Simulation summary

Compound, System, Method, Remark, "ZPE(TS) − ZPE(initial state), H isotope [eV]", Forward-barrier shift from zero-point motion with deuterium [eV], "ΔE_ZPE,rev (H) [eV]", "Change in reverse barrier height due to zero-point energy, D case [eV]", ZPE correction to the reaction energy (H) [eV], ZPE correction to the reaction energy (D) [eV]
•Si≡Si3 defect near the Al2O3/Si(001) interface, "0.9 Å into the Si from interface 1, the upper (001) face of Si against Al2O3, total charge -1, reaction: Si-H → H in one of that atom's back bonds", r2SCAN, "one path at one site in one model; more than one step, with one saddle converged; only H's modes are counted; the same calculation in HSE06 missed its lab check", -0.072, -0.051, -0.072, -0.051, 0.000, 0.000